DFT results

HfCu2TeSe2 in C2/m by r2SCAN -> bulk modulus 44 GPa
SnSiS3 in P2_1/c by HSE06 -> calculated band gap 2.49 eV
Ba2Bi2O5 in P4/mmm by r2SCAN -> nearest neighbours (Bi–O) 2.10 Å, nearest neighbours (Ba–O) 2.94 Å
AlNaFr2As2 in Ibam by r2SCAN+rVV10 -> nearest neighbours (Al–As) 2.54 Å, nearest neighbours (Na–As) 2.97 Å, nearest neighbours (Fr–As) 3.62 Å
C16H17N5O2 in Cc by HSE06 -> calculated band gap 3.68 eV
Ir5Sr2B4 in Fmmm by r2SCAN -> absorption of a small sphere in water (400 to 700 nm) 15 μm²/μm³, absorption of a small sphere in water (700 to 1350 nm) 4.8 μm²/μm³
Y2CaSe4 in Imma by r2SCAN+rVV10 -> elastic constant (C11) 99.3 GPa, elastic constant (C12) 32.0 GPa, elastic constant (C13) 18.6 GPa, elastic constant (C22) 78.8 GPa, elastic constant (C23) 18.9 GPa, elastic constant (C33) 120 GPa
CoCl2·6H2O in C2/m by HSE06 -> calculated least direct gap 4.97 eV
SnZrSb in P4/nmm by r2SCAN -> mean interband ε2 from 800 to 2500 nm 16
Al2PdCo in P4/mmm by r2SCAN -> unscreened plasma energy of free electrons 6.41 eV, least unscreened plasma energy over polarisations 5.54 eV, lowest plasmon 18.49 eV, sunlight absorbed by an opaque piece 42 %, daylight through a 10 nm film 46 %, width of hyperbolic range 0.00 eV
AlWMn2 in Fm-3m by r2SCAN -> interband ε2 (0.5 eV) 21, interband ε2 (0.75 eV) 25, interband ε2 (1 eV) 24, interband ε2 (1.25 eV) 25, interband ε2 (1.5 eV) 21, interband ε2 (2 eV) 19
ZnRh3Y4 in P4/mmm by r2SCAN -> colour CIELAB (L*) 70, colour CIELAB (a*) 5, colour CIELAB (b*) 1, colour CIELAB (C*) 5
Rb2Ho2HfS6 in C2/m by r2SCAN+rVV10 shifted to the HSE06 gap -> refractive index at long wavelengths 2.21, electronic permittivity 4.87, refractive index at 589 nm 2.33, birefringence at long wavelengths 0.148, birefringence at 589 nm 0.196, Abbe number 13
Cu4RbSe3 in P4/mmm by r2SCAN (remark: metallic, and in good metals electrons carry most of the heat) -> bulk over shear modulus 2.61, longitudinal sound speed 3.37 km/s, transverse sound speed 1.70 km/s, mean sound speed 1.90 km/s, Debye temperature 208 K, minimum lattice thermal conductivity 0.51 W/(m K)
Ag2Sc3 in I4/mmm by r2SCAN -> plasma frequency 3.23 eV, rms Fermi velocity 3.34 ×10⁵ m/s, resistivity times mean free path 17.9 ×10⁻¹⁶ Ω m², lowest plasma frequency 1.24 eV, highest plasma frequency 3.86 eV, resistivity times mean free path along best axis 12.8 ×10⁻¹⁶ Ω m²
Np3MnLi4Se8 in R-3m by r2SCAN -> mean Bader charge (Li) 0.91 e, mean Bader charge (Mn) 1.19 e, mean Bader charge (Np) 1.82 e, mean Bader charge (Se) -1.29 e
C4N4S4Cl2 in Pbca by r2SCAN+rVV10 -> electrons per atom (filled shells, C 2p) 2.1, band centre from the valence band top (filled shells, C 2p) -6.44 eV, electrons per atom (filled shells, N 2p) 3.2, band centre from the valence band top (filled shells, N 2p) -4.73 eV, electrons per atom (filled shells, S 3p) 3.7, band centre from the valence band top (filled shells, S 3p) -4.35 eV
IrMgBr6 in C2/m by HSE06 -> calculated least direct gap 1.05 eV
CaMg4Zn2 in Cmmm by r2SCAN -> absorption of a small sphere in water (400 to 700 nm) 13 μm²/μm³, absorption of a small sphere in water (700 to 1350 nm) 2.5 μm²/μm³
YbBi2O4 in P21/m by HSE06 -> calculated band gap 0.00 eV
C16H16Np in P2_1/c by r2SCAN+rVV10 -> other spins edge below the valence band top 0.10 eV, other spins edge above the conduction band bottom 0.60 eV
BaAu2Sb2 in P4/nmm by r2SCAN+rVV10 -> nearest neighbours (Au–Sb) 2.70 Å, nearest neighbours (Ba–Au) 3.60 Å
NpZnRbTe3 in Cmcm by r2SCAN+rVV10 -> electron mass (along a) 0.17 m_e, electron mass (along c) 1.1 m_e, electron mass (along b) 2.1 m_e
PtNi2Sr in R-3m by r2SCAN -> bulk modulus 92 GPa
AuK2H in Cmcm by r2SCAN+SOC -> r2SCAN gap with the coupling 0.63 eV
VSr5N5 in Pbcm by r2SCAN -> bulk over shear modulus 1.94, longitudinal sound speed 5.47 km/s, transverse sound speed 3.02 km/s, mean sound speed 3.37 km/s, Debye temperature 382 K, minimum lattice thermal conductivity 0.93 W/(m K)
CaSn(AsO4)2 in C2/m by r2SCAN -> electron density of states mass 0.47 m_e, effective density of conduction states at 300 K 8.1e+18 per cm³, distance to the next conduction band 2.43 eV, hole mass 2.7 m_e, hole density of states mass 4.5 m_e, effective density of valence states at 300 K 2.4e+20 per cm³
In5Y3 in Cmmm by r2SCAN -> colour CIELAB (L*) 80, colour CIELAB (a*) 0.00, colour CIELAB (b*) 0.00, colour CIELAB (C*) 1
Cu3Sr2O5 in Cmmm by r2SCAN -> bulk over shear modulus 1.99, longitudinal sound speed 5.86 km/s, transverse sound speed 3.21 km/s, mean sound speed 3.58 km/s, Debye temperature 452 K, minimum lattice thermal conductivity 1.2 W/(m K)
Rh4YLa2As3 in P-4m2 by r2SCAN -> volume 19.7 Å³ per atom
Cr3Ca5O12Cl in P6_3 by r2SCAN+U shifted to the HSE06 gap -> calculated onset above band gap 0.02 eV, onset of direct absorption at 10 per μm 4.83 eV, direct absorption at 589 nm 0.00 per μm, efficiency of an ideal solar cell 0.5 μm thick by direct absorption 7.7 %
Rh5Ba2Ge4 in Fmmm by r2SCAN -> quadrupole coupling size (Ge) 41.4 MHz, highest NQR line (Ge) 6.72 MHz